Computed values

| crystal | space group | case | functional | result |
|---|---|---|---|---|
| ordered Mg0.2Zn0.8Se | #82 | - | PET-OMat-S (machine-learned potential) | arithmetic mean of the Voigt and Reuss shear moduli 24.74 GPa; aggregate Young's modulus Y (VRH) 64.32 GPa; elastic stiffness constant C11 80.73 GPa; elastic stiffness constant C12 36.61 GPa; elastic stiffness constant C13 43.14 GPa; elastic stiffness constant C33 74.51 GPa |
| VN | I41md | (110) surface, 4.7 Å film | HISS | conduction band minimum below the vacuum level 2.53 eV |
| ordered MgZr0.5Ti0.5 | #99 | - | DFT-LDA | computed E_g 0.00 eV |
| Sc3AsSeS | #44 | - | PET-OMAD-S (machine-learned potential) | bulk elastic modulus 92 GPa |